Computed values

Crystal, Case, Method, Remark, Lowest of the three Br vibrational frequencies with host atoms fixed [cm-1], "Br vibrational frequency (host atoms fixed, middle of three modes) [cm-1]", "Br vibrational frequency (frozen host, highest of three modes) [cm-1]"
additional Br atom in a-Ta2N, "in one cell, at the most stable site, with nearby atoms Ta 2.64, Ta 2.66, Ta 2.73, Ta 2.77, Ta 2.90, Ta 3.29, Ta 3.29 Å away", DFT (r2SCAN), "a most stable site has a host atom moved to another place, and a lower one may have been missed; a learned potential made the glass", 134, 150, 190